Relaxed structures from a DFT study of Ga on Ge's site next to interstitial H in GeO2 (P42/mnm)

They can include metastable forms and reference structures, such as a clean host or a free molecule. Learned potentials proposed many of the starting structures, and made any amorphous part.

A periodic cell (GaGe47HO96), relaxed in HSE06:
145
Lattice="0 8.8155 8.5845 8.8155 0 -8.5845 0 8.8155 -8.5845" pbc="T T T"
O 7.459 7.502 -14.32
O 7.967 5.279 -12.88
Ge 6.613 6.623 -12.878
O 5.267 7.969 -12.884
O 7.983 9.665 -12.878
Ge 6.615 11.017 -12.876
Ge 4.406 8.814 -11.45
O 5.767 10.161 -11.451
Ge 8.81 4.409 -11.446
O 7.464 7.472 -11.444
Ge 8.813 8.822 -11.424
O 7.467 11.87 -11.449
O 7.959 5.265 -10.013
Ge 6.61 6.611 -10.015
O 5.264 7.959 -10.019
O 3.565 9.672 -10.019
O 7.963 9.672 -10.006
Ge 6.612 11.022 -10.013
O 5.268 12.365 -10.016
O 7.964 14.077 -10.018
O 7.438 3.064 -8.57
Ge 8.808 4.408 -8.586
O 5.753 5.757 -8.584
O 3.049 7.475 -8.586
O 7.462 7.463 -8.583
Ge 4.412 8.807 -8.59
O 1.398 10.192 -8.57
O 5.762 10.163 -8.584
O 7.467 11.876 -8.583
Ge 4.417 13.23 -8.583
O 5.747 14.559 -8.586
Ge 6.478 2.282 -7.152
O 5.21 3.584 -7.155
O 3.541 5.278 -7.155
O 7.961 5.262 -7.154
Ge 6.607 6.614 -7.152
O 5.262 7.956 -7.154
O 7.964 9.667 -7.153
Ge 2.277 11.014 -7.164
Ge 6.615 11.021 -7.154
Ge 6.609 15.423 -7.165
O 8.043 1.02 -7.098
H 8.673 1.768 -7.131
Ge 2.194 6.624 -7.146
O 0.862 7.944 -7.094
O 3.581 9.666 -7.149
O 5.266 12.37 -7.148
O 7.965 14.081 -7.149
O 5.752 1.35 -5.73
O 3.05 3.067 -5.72
O 7.423 3.084 -5.728
Ge 4.38 4.433 -5.71
Ge 8.808 4.415 -5.719
O 1.361 5.748 -5.708
O 5.752 5.756 -5.72
O 3.068 7.461 -5.709
O 7.46 7.461 -5.723
Ge 0.058 8.75 -5.672
Ge 4.418 8.807 -5.715
O 1.371 10.153 -5.724
O 5.762 10.163 -5.723
O 3.061 11.878 -5.723
O 7.467 11.876 -5.724
Ge 4.418 13.231 -5.723
O 5.77 14.583 -5.724
O 3.557 0.857 -4.296
Ge 2.202 2.206 -4.288
O 0.848 3.556 -4.289
O 5.251 3.552 -4.295
O 3.554 5.265 -4.277
O 7.962 5.263 -4.291
Ge 2.218 6.6 -4.279
Ge 6.61 6.611 -4.287
O 5.262 7.961 -4.286
O 3.554 9.669 -4.292
O 7.962 9.671 -4.303
Ge 2.204 11.019 -4.292
Ge 6.614 11.02 -4.295
O 0.839 12.354 -4.301
O 5.265 12.371 -4.298
O 3.563 14.076 -4.299
O 0.868 7.941 -4.249
O 3.056 3.063 -2.856
Ge 4.415 4.4 -2.853
O 1.354 5.749 -2.852
O 5.757 5.754 -2.858
O 3.06 7.464 -2.852
O 7.455 7.463 -2.865
Ge 4.406 8.821 -2.858
Ge 8.812 8.821 -2.867
O 1.352 10.164 -2.857
O 5.745 10.176 -2.868
O 3.054 11.875 -2.865
O 7.453 11.892 -2.87
Ge 0.003 13.223 -2.862
Ge 4.416 13.218 -2.865
O 1.367 14.545 -2.88
O 5.761 14.576 -2.865
O 3.08 16.268 -2.881
O 7.957 9.687 -1.477
O 0.886 16.742 -1.522
Ge 2.202 2.204 -1.424
O 0.841 3.551 -1.426
O 3.558 5.262 -1.43
Ge 2.206 6.603 -1.427
Ge 6.61 6.617 -1.426
O 0.852 7.957 -1.42
O 5.253 7.966 -1.429
O 3.552 9.674 -1.426
Ge 2.203 11.022 -1.429
Ge 6.636 10.995 -1.44
O 0.853 12.368 -1.43
O 5.255 12.368 -1.426
O 3.548 14.087 -1.443
Ge 2.196 15.438 -1.449
Ga 0.052 17.557 -0.052
O 3.081 3.083 -0.002
O 1.354 5.742 0.007
O 3.051 7.462 0.002
O 7.423 7.454 0.01
Ge 0.001 8.813 0.007
Ge 4.399 8.809 0.001
O 1.35 10.166 0.002
O 5.76 10.159 0.012
O 3.05 11.882 0
Ge 0.002 13.233 -0.001
Ge 4.38 13.249 -0.019
O 1.347 14.585 -0.003
O 0.81 3.496 1.437
O 3.56 5.266 1.436
Ge 2.204 6.605 1.431
O 0.853 7.955 1.431
O 5.249 7.959 1.434
O 3.553 9.677 1.43
Ge 2.196 11.025 1.432
O 0.853 12.375 1.43
O 1.353 5.742 2.855
O 3.051 7.463 2.859
Ge 0.001 8.813 2.861
Ge 4.394 8.809 2.86
O 1.352 10.169 2.861
Ge 0.002 13.226 2.864
Ge 2.202 6.608 4.289
O 0.851 7.957 4.279
O 1.358 10.172 5.718

A periodic cell (GaGe47HO96), relaxed in DD-r2SCAN (24.9% exact exchange):
145
Lattice="0 8.7384 8.5328 8.7384 0 -8.5328 0 8.7384 -8.5328" pbc="T T T"
O 7.396 7.437 -14.234
O 7.894 5.234 -12.803
Ge 6.555 6.563 -12.801
O 5.223 7.895 -12.806
O 7.91 9.583 -12.801
Ge 6.558 10.919 -12.799
Ge 8.733 4.369 -11.378
O 7.401 7.408 -11.376
Ge 4.368 8.736 -11.381
Ge 8.736 8.743 -11.356
O 5.714 10.068 -11.382
O 7.404 11.767 -11.38
O 7.887 5.22 -9.953
Ge 6.552 6.552 -9.955
O 5.22 7.885 -9.958
O 3.531 9.588 -9.959
Ge 6.554 10.924 -9.953
O 5.224 12.252 -9.956
O 7.891 13.955 -9.958
O 7.89 9.588 -9.946
O 7.376 3.038 -8.518
Ge 8.731 4.369 -8.535
O 5.7 5.703 -8.533
O 3.025 7.41 -8.535
O 7.4 7.399 -8.532
Ge 4.373 8.729 -8.539
O 1.381 10.099 -8.518
O 5.709 10.07 -8.533
O 7.404 11.773 -8.532
Ge 4.378 13.113 -8.532
O 5.694 14.428 -8.535
O 7.965 1.009 -7.056
H 8.594 1.749 -7.099
Ge 6.424 2.257 -7.109
O 5.167 3.549 -7.112
O 3.508 5.233 -7.112
O 7.889 5.217 -7.112
Ge 2.175 6.564 -7.104
Ge 6.549 6.555 -7.109
O 0.857 7.87 -7.051
O 5.219 7.882 -7.111
O 3.547 9.583 -7.106
O 7.891 9.584 -7.11
Ge 2.255 10.918 -7.121
Ge 6.557 10.923 -7.111
O 5.222 12.258 -7.106
O 7.893 13.959 -7.106
Ge 6.551 15.287 -7.122
O 5.699 1.334 -5.695
O 3.026 3.042 -5.685
O 7.362 3.058 -5.694
Ge 4.342 4.392 -5.676
Ge 8.731 4.375 -5.685
O 1.347 5.694 -5.674
O 5.7 5.701 -5.686
O 3.044 7.397 -5.674
O 7.398 7.397 -5.689
Ge 4.379 8.729 -5.682
O 1.355 10.061 -5.69
O 5.709 10.071 -5.689
O 3.037 11.775 -5.689
O 7.404 11.774 -5.69
Ge 4.379 13.114 -5.689
O 5.716 14.451 -5.69
Ge 0.057 8.673 -5.639
O 3.523 0.851 -4.27
Ge 2.182 2.186 -4.262
O 5.208 3.516 -4.27
O 3.521 5.219 -4.252
O 7.89 5.217 -4.265
Ge 2.198 6.541 -4.254
Ge 6.552 6.552 -4.261
O 5.218 7.887 -4.261
O 3.52 9.586 -4.266
O 7.89 9.588 -4.277
Ge 2.184 10.922 -4.267
Ge 6.556 10.922 -4.27
O 0.834 12.242 -4.275
O 5.221 12.259 -4.273
O 3.528 13.954 -4.273
O 0.862 7.868 -4.225
O 5.692 10.083 -2.851
O 7.39 11.79 -2.853
O 1.353 14.413 -2.863
O 3.056 16.126 -2.864
O 3.032 3.037 -2.839
Ge 4.376 4.36 -2.836
O 1.339 5.695 -2.835
O 5.704 5.699 -2.841
O 3.035 7.4 -2.836
O 7.393 7.399 -2.848
Ge 4.367 8.742 -2.842
Ge 8.734 8.743 -2.85
O 1.337 10.071 -2.841
O 3.03 11.773 -2.848
Ge 0.003 13.105 -2.845
Ge 4.377 13.101 -2.849
O 5.708 14.444 -2.848
O 7.884 9.604 -1.469
O 0.881 16.591 -1.514
Ge 2.182 2.182 -1.416
O 0.836 3.516 -1.418
O 3.524 5.218 -1.422
Ge 2.186 6.545 -1.419
Ge 6.552 6.558 -1.418
O 0.847 7.883 -1.413
O 5.209 7.892 -1.421
O 3.518 9.591 -1.417
Ge 2.183 10.924 -1.421
Ge 6.576 10.9 -1.431
O 0.847 12.256 -1.422
O 5.213 12.255 -1.418
O 3.516 13.964 -1.435
Ge 2.178 15.299 -1.44
Ga 0.052 17.401 -0.053
O 3.056 3.056 -0.003
O 1.338 5.688 0.007
O 3.026 7.398 0.002
O 7.361 7.39 0.01
Ge 0.001 8.734 0.007
Ge 4.361 8.731 0.001
O 1.335 10.073 0.002
O 5.707 10.066 0.012
O 3.025 11.779 0
Ge 0.001 13.115 -0.001
Ge 4.342 13.131 -0.018
O 1.333 14.452 -0.003
O 0.81 3.465 1.428
O 3.525 5.221 1.427
Ge 2.184 6.547 1.422
O 0.847 7.882 1.423
O 5.205 7.886 1.425
O 3.519 9.594 1.422
Ge 2.177 10.927 1.424
O 0.848 12.262 1.421
O 1.338 5.689 2.837
O 3.027 7.399 2.842
Ge 0.001 8.734 2.844
Ge 4.356 8.73 2.843
O 1.337 10.075 2.843
Ge 0.001 13.109 2.846
Ge 2.183 6.549 4.263
O 0.846 7.884 4.253
O 0.843 12.259 4.269
O 1.343 10.079 5.683
